monoclinic HgIn2PbICl3 (No. 8) by optPBE-vdW → calculated band gap 1.5 eV
orthorhombic ordered GaP0.4As0.2Sb0.4 (No. 44) by r²SCAN → calculated band gap 0.6 eV
(11-20) rhombohedral Y5N surface (No. 166), 3.5 Å film by HSE → calculated band gap 0.0 eV
rhombohedral InGeBr3 (No. 148) by GGA-PBEsol → calculated band gap 1.4 eV
(11-20) rhombohedral NaAcPo2 surface (No. 166), 7.2 Å film by HSE → calculated band gap 1.3 eV
(11-20) rhombohedral PdNi3 surface (No. 166), 3.9 Å film by HSE → calculated band gap 0.0 eV
(110) tetragonal CaZrIr2 surface (No. 123), 6.8 Å film by HSE03 → calculated band gap 0.0 eV
(101) tetragonal NbCrN surface (No. 129), 8.3 Å film by HSE → calculated band gap 0.0 eV
SrCrF6 (R-3m), (11-20) surface, 7.1 Å film by HSE → calculated band gap 3.2 eV
CdTiTeO6 (P312), (11-20) surface, 10.3 Å film by HSEsol → calculated band gap 3.6 eV
PtPd6Au2 (C2/m), (100) surface, 16.7 Å film by HSE → calculated band gap 0.0 eV
NaMg2InSe4 (I-42m), (100) surface, 12.5 Å film by PBEsol+D3 → calculated band gap 1.2 eV
tetragonal LaCoSi3 (No. 107) by DFT-LDA → calculated band gap 0.0 eV
orthorhombic ScPd4ZnIn2 (No. 71) by r²SCAN → calculated band gap 0.0 eV
orthorhombic palladium(IV) fluoride (No. 64) by r2SCAN+D3(BJ)-ATM → calculated band gap 0.0 eV
MnTe2 (P-3m1), sheet, 2 layers by rVV10+SOC → calculated band gap 0.0 eV